Computed values

## monoclinic-phase HfO2(010) capacitor with W(110) electrodes and 5.6 excess O atoms per nm², O atom (bonded to 2 Hf at 1.95 to 1.99 Å and 1 W at 2.15 Å; 2.0 Å from the defect's centre; 2.2 Å into the monoclinic HfO2(010) from the electrode's outer plane) at an O vacancy (3.9 Å into the monoclinic HfO2(010) from the electrode's outer plane) in a stack
r²SCAN results
remark: one small model of the interface; includes a wider rearrangement of the stack
Bader charge of O (ground state): -1.32 e
gain of electrons on the atom with a core hole (in the bands within about 1 eV of the Fermi level): -0.01

## amorphous Ga-Zn-O with Ga:Zn = 1:1, O atom (bonded to 2 Ga and 2 Zn; 3.87 Å from the defect) at an O vacancy holding two H (charge +2; as one H on metal and a hydroxyl; the missing O was bonded to 2 Ga and 1 Zn; nearest metals Ga at 1.7 Å, Ga at 1.9 Å, Zn at 2.3 Å, Zn at 2.7 Å and Ga at 3.4 Å)
LAK on r2SCAN geometries results
remark: such values missed their lab check; a learned potential made the glass
quadrupole coupling C_Q of ¹⁷O: 2.46 MHz

## reaction Ni(tmeda)Cl2* → Ni(tmeda)Cl* + Cl* on Ni/Si-terminated NiSi(111) precovered with 2.6 N(CH3)2 per nm², 1.54 nm² cell, tmeda: tetramethylethylenediamine
harmonic transition-state theory on r2SCAN+rVV10//rev-vdW-DF2 results
remark: the same calculation in rev-vdW-DF2 missed its lab check on clean surfaces' barriers; an adsorbed state may be short-lived; the barrier may be too high, as the path starts above the reactants' lowest state; may be too fast, as any rise to the separated fragments isn't counted; may be bound too weakly, as this method favours another spin
log10 of the forward rate constant in s⁻¹ (200 °C): 10.0
log10 of the forward rate constant in s⁻¹ (300 °C): 10.5
log10 of the forward rate constant in s⁻¹ (400 °C): 10.8

## Si3H8* + F* → SiH3SiH2SiH2* + HF* on Mo3Si(110) (Si termination, precovered with 14.8 F per nm²), 1.35 nm² cell
harmonic transition-state theory on optB88-vdW//rev-vdW-DF2 results
remark: the same calculation in rev-vdW-DF2 missed its lab check on clean surfaces' barriers; the surface itself rearranges; the layer rearranges into a lower form than its reference; it may split as it lands; the layer has a lower arrangement that the search missed; the barrier may be too high, as the path starts above the reactants' lowest state; the layer rearranges into a higher form than its reference, and a lower one may exist; may include a further rebuilding of the surface
log10 of the forward rate constant in s⁻¹ (200 °C, per site at unit coverages): -18.0
log10 of the forward rate constant in s⁻¹ (300 °C, per site at unit coverages): -13.1
log10 of the forward rate constant in s⁻¹ (400 °C, per site at unit coverages): -9.6

## polar orthorhombic (Pca21) HfO2 with Be on 3.12% of the cation sites and compensating vacancies on 1.56% of the O sites, clamped to the polar phase's (001) plane at 0% biaxial strain, in its own lowest orientation, one quasi-random Hf31BeO63 cell
r²SCAN results
remark: not checked against measurements
shortest edge of the pseudocubic cell: 5.045 Å
middle edge of the pseudocubic cell: 5.047 Å
longest edge of the pseudocubic cell: 5.248 Å

## amorphous In-Ga-Zn-O (In:Ga:Zn = 2:3:1), O atom (bonded to 1 In, 1 Ga and 1 Zn at 1.85 to 2.09 Å), defect-free, quenched sample 3
LAK on r2SCAN geometries results
remark: such values missed their lab check; a learned potential made the glass
quadrupole coupling C_Q of ¹⁷O: 4.45 MHz

## freestanding Hf0.5Zr0.5O2 membrane with (001) faces and 6 cation layers, derived from the tetragonal P42/nmc polymorph, indexed on a 3.6 × 3.6 × 5.2 Å cell, Hf and Zr in alternate planes, with 2 × (O replaced by 2 F) on each face per 26 Å² cell
HSE06 on r2SCAN+rVV10 geometries results
remark: not checked against measurements; it may have no barrier to the lower form; only metastable; the k-mesh can miss a band edge
electron affinity (from the bulk band edge, mean of both faces): 3.57 eV

## amorphous SiO2 surface with 4.1 OH groups per nm², band of the Hf-N stretch of N bonded to two C and Hf (mixed with the N-C stretch of CH3 bonded to N; the lower in wavenumber of 2 such; one mode per cell) at the reacting site before the step O-H* + (O)2Hf(NEtMe)2* → (O)3Hf(NEtMe)* + HNEtMe (earlier: Hf(NEtMe)4 binds at O-H and loses NEtMe as HNEtMe, then the grafted group loses NEtMe as HNEtMe to another O-H), 1.5 nm² cell
r2SCAN+rVV10 results
remark: such values missed their lab check in r2SCAN+rVV10; one small patch, and a learned potential made the glass
harmonic wavenumber: 540 cm-1
harmonic wavenumber with D in place of H: 486 cm-1

## amorphous In-Zn-O with In:Zn = 5:1, H atom (neighbours In at 1.87 Å (which has 5 O), In at 1.94 Å (5 O), In at 2.33 Å (5 O); nearest O at 2.37 and 2.40 Å) at interstitial H (charge -1; as H on metal; nearest metals In at 1.9 Å, In at 1.9 Å, In at 2.3 Å, In at 3.0 Å and Zn at 3.6 Å)
r²SCAN results
remark: such values missed their lab check, which had only other elements; a learned potential made the glass; usually not the lowest form at this charge
quadrupole coupling C_Q of ²H: -0.039 MHz
field-gradient asymmetry η: 0.75

## amorphous Ga-Zn-O with Ga:Zn = 2:1, O atom (bonded to 2 Ga and 1 Zn; 3.09 Å from the defect) at an O vacancy (charge 0; the missing O was bonded to 2 Ga and 1 Zn; nearest metals Ga at 1.4 Å, Ga at 1.7 Å, Zn at 2.3 Å, Ga at 3.1 Å and Ga at 3.1 Å)
r²SCAN results
remark: not checked against measurements; a learned potential made the glass; with the core hole its sign may differ
initial-state O 1s binding-energy shift (relative to its element's mean in the defect-free film): -0.39 eV
initial-state O 1s binding-energy shift (relative to the same atom without the defect): -0.15 eV

## bare (10-10) surface of wurtzite ZnO, ligand transfer O* + BF3 → O-BF2* + F*, which hands F to a top Zn atom (originally bonded to 3 O), 1.34 nm² cell
transition-state theory on HSE06-D3(BJ)//r2SCAN+rVV10 results
remark: not checked against measurements; a higher saddle may lie on the way; the saddle covers only a later part of the step
log10 of the rate constant of crossing the barrier in s⁻¹ (from the adsorbed state, 150 °C): 6.4
log10 of the rate constant of crossing the barrier in s⁻¹ (from the adsorbed state, 250 °C): 7.7
log10 of the rate constant of crossing the barrier in s⁻¹ (from the adsorbed state, 350 °C): 8.6

## Si (elemental silicon), Au–H defect pair (Au_Si–H_i), in its lowest form at each charge
DD-r2SCAN results
relaxation volume (charge +1, Fermi level at the valence band top): 6.5 Å³
relaxation volume (charge +1, Fermi level at the conduction band bottom): 3.7 Å³
slope of the formation energy with tensile biaxial strain in the (001) plane (charge +1, Fermi level at the valence band top, minimum over orientations): -182 meV/%
slope of the formation energy with tensile biaxial strain in the (001) plane (charge +1, Fermi level at the valence band top, maximum over orientations): 15 meV/%
slope of the formation energy with tensile strain under uniaxial stress along [110] (charge +1, Fermi level at the valence band top, minimum over orientations): -125 meV/%
slope of the formation energy with tensile strain under uniaxial stress along [110] (charge +1, Fermi level at the valence band top, maximum over orientations): 20 meV/%